Simulation summary

| Crystal | Case | Method | Remark | Energy to move that O into the electrode [eV] |
|---|---|---|---|---|
| short-circuited Zr(0001)/Hf0.5Zr0.5O2(001)/Zr(0001) capacitor with a polar Pca2_1 film | 8 cation planes thick, ordered alloy, hcp Zr strained to fit the film, abrupt single-domain model, polarization counted from cubic fluorite, polarized from bottom to top, with one O moved from the film's outermost layer into the electrode at the bottom interface, one per 79 Å², neutral cell | r2SCAN+rVV10 | this method missed its lab check; the electrode is strained by up to 6.6%; an electrode reconstructed | -0.01 |
| a shorted capacitor of polar (Pca21) Hf0.5Zr0.5O2 (001) between Ti(0001) electrodes | 8 cation planes thick, ordered alloy, hcp Ti strained to fit the film, abrupt single-domain model, polarization counted from cubic fluorite, polarized from bottom to top, with one O moved from the film's outermost layer into the electrode at the bottom interface, one per 79 Å², neutral cell | spin-polarized r2SCAN+rVV10 on geometries relaxed without spin | the same calculation in r2SCAN+rVV10 missed its lab check; the film became distorted at an interface | 0.21 |
| shorted MFM stack of IrAl(110)/o-ZrO2(001) (Pca21)/IrAl(110) | 8 cation planes thick, CsCl-type IrAl strained to fit the film, abrupt single-domain model, polarization counted from cubic fluorite, polarized from bottom to top, with one O moved from the film's outermost layer into the electrode at the bottom interface, one per 80 Å², neutral cell | PBEsol on r2SCAN+rVV10 geometries | the same calculation in r2SCAN+rVV10 missed its lab check; an electrode reconstructed | 2.29 |
| short-circuited Hf(0001)/Hf0.5Zr0.5O2(001)/Hf(0001) capacitor with a polar Pca2_1 film | 8 cation planes thick, ordered alloy, hcp Hf strained to fit the film, abrupt single-domain model, polarization counted from cubic fluorite, polarized from bottom to top, with one O moved from the film's outermost layer into the electrode at the bottom interface, one per 79 Å², neutral cell | RPBE on r2SCAN+rVV10 geometries | the same calculation in r2SCAN+rVV10 missed its lab check; the electrode is strained by up to 5.1% | 0.35 |
| a shorted capacitor of polar (Pca21) ZrO2 (001) between Pt(110) electrodes | 8 cation planes thick, fcc Pt strained to fit the film, abrupt single-domain model, polarization counted from cubic fluorite, polarized from bottom to top, with one O moved from the film's outermost layer into the electrode at the top interface, one per 80 Å², neutral cell | RPBE on r2SCAN+rVV10 geometries | the same calculation in r2SCAN+rVV10 missed its lab check; the electrode is strained by up to 5.3%; an electrode reconstructed; the defect may be spread over several sites; includes a change in the film far from the defect | 3.15 |